Calculated properties

Calculations on a random solid solution of Sr0.25Ba0.75Gd2O4 [No. 62] with r²SCAN yield an alloy mixing energy E_mix of 3.2 meV atom⁻¹, an interaction parameter Ω of 0.118 eV per shared site, a net spin moment m_s of 0.00 μB/atom, a density ρ of 7.50 g/cm^3 and a relative volume of mixing ΔV_mix/V_Vegard of 0.1 %.
Calculations on a nearest-neighbor F_{O}–Si_{La} pair in hexagonal La2O3 with HSE yield a (0/2+) CTL above the VBM of 4.55 eV and a (0/2+) CTL below the CBM of 0.76 eV.
Calculations on orthorhombic Ca3YSe4(010) surface [No. 65] (CaYSe2-terminated, with Ca2Se2 beneath) with r2SCAN+rVV10 yield an electron work function of 2.1 eV.
With r2SCAN+rVV10 with HSE06 band edges, we obtain for the Mg_{Hg} defect in cubic ordered Mg0.75Hg0.25Se [No. 215] (optimal growth conditions for forming the defect) a formation energy with the Fermi level at midgap of -0.06 eV.
With r2SCAN with HSE06 band edges, we obtain for interstitial H in witherite (BaCO3) [Pnma] (in the growth that favours it most) a formation energy with the Fermi level at midgap of 1.99 eV.
Calculations on a nearest-neighbor S_{O}–N_{i} pair in monoclinic HfO2 with HSE (remark: S_O–N_i(+6) may not be converged; S_O–N_i(+5) can rearrange into a lower defect; S_O–N_i(+5) may not be converged; S_O–N_i can rearrange into a lower defect; a level of S_O–N_i may be missing) yield a (5+/6+) CTL above the VBM of 0.78 eV and a (5+/6+) CTL below the CBM of 4.91 eV.
Calculations on the (10-12) surface of Ba2CrNbO6 [P63/mmc] (ending in half a plane of O over Nb, from the bulk band edges) with HSE yield an electron affinity (EA) of 2.8 eV.
With r2SCAN+rVV10, we obtain for V2CSe2 [R-3m] a monolayer work function of 5.14 eV, a monolayer thickness t (top to bottom atomic plane) of 5.53 Å, a strain ε of the layer when freed from the bulk of 0.0 %, a d_interlayer (bulk) of 8.98 Å and a closest atomic contact between neighboring layers of 3.88 Å.